Calculated properties

Task: estimate the WC result for RbK4AuAs2 (R-3m) (remark: doubtful: it includes the strain energy of another functional's geometry).
Answer: energy of formation -0.42 eV/atom

Task: estimate the GGA-PBEsol result for Ti3MoRu4 (Pmmm).
Answer: energy of formation -0.48 eV/atom

Task: estimate the PET-OMat-S (machine-learned potential) result for Ga4In (C2/m).
Answer: energy of formation 0.03 eV/atom

Q: What does r²SCAN+SOC give for BaZnAg3 (I4mm)?
A: The energy of formation is -0.19 eV/atom.

Q: What does GGA-PBEsol give for ZrCu2Ge (Fm-3m)?
A: The energy of formation is -0.17 eV/atom.

Q: What does r²SCAN+SOC give for ZrNbW2N2 (Amm2)?
A: The energy of formation is -0.60 eV/atom.

Task: estimate the TPSS result for HfZrTaNb5S12 (P1) (remark: doubtful: it includes the strain energy of another functional's geometry).
Answer: energy of formation -1.12 eV/atom

Task: estimate the r²SCAN result for Mg4ZnSe2Te3 (R3m).
Answer: energy of formation -1.05 eV/atom

Q: What does optB88-vdW give for Pb5S2Se2Te (R3m) (remark: doubtful: it includes the strain energy of another functional's geometry)?
A: The energy of formation is -0.60 eV/atom.

Task: estimate the GGA-PBEsol result for Pb2C (I-4m2).
Answer: energy of formation 1.11 eV/atom

Task: estimate the r²SCAN+SOC result for ZrNbSi2As2 (P4mm).
Answer: energy of formation -0.74 eV/atom

Task: estimate the HSE result for MgPd5Te (P4/mmm) (remark: doubtful: it includes the strain energy of another functional's geometry).
Answer: energy of formation -0.65 eV/atom

Task: estimate the MS-PBEl result for barium aluminum tantalate (Ba2AlTaO6) (P4/mmm) (remark: doubtful: it includes the strain energy of another functional's geometry).
Answer: energy of formation -2.92 eV/atom

Q: What does DFT-LDA give for Cs3RbPd2Se4 (C2) (remark: doubtful: it includes the strain energy of another functional's geometry)?
A: The energy of formation is -0.92 eV/atom.

Task: estimate the HSE result for Ta6WPt (I4/mmm).
Answer: energy of formation -0.26 eV/atom

Q: What does HSE give for MgSc2O4 (Imma)?
A: The energy of formation is -3.42 eV/atom.